Computed values

Crystal  Case  Method  Remark  Result
the aqueous equilibrium [In(H2O)6]³⁺ + C4H4O4²⁻ ⇌ [In(C4H5O4)(OH)(H2O)4]⁺ + H2O  ligand, in any protonation state: succinate  LC-ωPBE-D3(BJ)/SMD//B3LYP-D4 with no outer waters  the same calculation in ωB97M-V/SMD missed its lab check; the method's mean absolute error on like measurements is 8.8 log units  decadic logarithm of the complexation constant at 25 °C 18.8
slab model of the tetragonal HfO₂ (100) surface (P42/nmc, free-standing, 8 cation layers)  hkl in the 3.6 × 3.6 × 5.2 Å cell setting, NH-for-O substitution at 1 per 37 Å² on each face  r2SCAN on r2SCAN+rVV10 geometries  not checked against measurements; the film left that phase as it relaxed, and what it became depends on the search; sensitive to the arrangement of H  magnitude of the vacuum potential step across the slab 0.00 eV